formula & space group & theory & result \\
\hline
Fe₃Co₄Al & P4/mmm & DFT-r2SCAN & compliances at 0 K (S11 + S12) 3.09 1/TPa; compliances at 0 K (S13) -1.44 1/TPa; compliances at 0 K (S33) 4.62 1/TPa \\
hexagonal yttrium disilicide & - & DFT-r2SCAN & compliances at 0 K (S11 + S12) 5.24 1/TPa; compliances at 0 K (S13) -1.88 1/TPa; compliances at 0 K (S33) 8.52 1/TPa \\
ordered Cd₀.₅Zn₀.₅S & Pmc2₁ & DFT-r2SCAN & compliances at 0 K (S11) 14.8 1/TPa; compliances at 0 K (S22) 14.4 1/TPa; compliances at 0 K (S33) 10.9 1/TPa; compliances at 0 K (S12) -6.22 1/TPa; compliances at 0 K (S13) -2.85 1/TPa; compliances at 0 K (S23) -3.52 1/TPa \\
chalcopyrite silver gallium diselenide & I-42d & DFT-r2SCAN & compliances at 0 K (S11 + S12) 19.4 1/TPa; compliances at 0 K (S13) -14.5 1/TPa; compliances at 0 K (S33) 36.8 1/TPa \\
cadmium diphosphide (CdP₂) & Pna2₁ & DFT-r2SCAN & compliances at 0 K (S11) 13.2 1/TPa; compliances at 0 K (S22) 16.4 1/TPa; compliances at 0 K (S33) 16.4 1/TPa; compliances at 0 K (S12) -4.75 1/TPa; compliances at 0 K (S13) -4.11 1/TPa; compliances at 0 K (S23) -5.89 1/TPa \\
ε-Fe2N-type tungsten semicarbide & - & DFT-r2SCAN & compliances at 0 K (S11 + S12) 2.14 1/TPa; compliances at 0 K (S13) -1.12 1/TPa; compliances at 0 K (S33) 3.06 1/TPa \\
Pd₃S & Cmcm & DFT-r2SCAN & compliances at 0 K (S11) 8.27 1/TPa; compliances at 0 K (S22) 7.11 1/TPa; compliances at 0 K (S33) 20.0 1/TPa; compliances at 0 K (S12) -2.24 1/TPa; compliances at 0 K (S13) -5.95 1/TPa; compliances at 0 K (S23) -4.67 1/TPa \\
YCoGe₂ & Cmcm & DFT-r2SCAN & compliances at 0 K (S11) 7.49 1/TPa; compliances at 0 K (S22) 8.55 1/TPa; compliances at 0 K (S33) 8.96 1/TPa; compliances at 0 K (S12) -1.98 1/TPa; compliances at 0 K (S13) -1.63 1/TPa; compliances at 0 K (S23) -4.40 1/TPa \\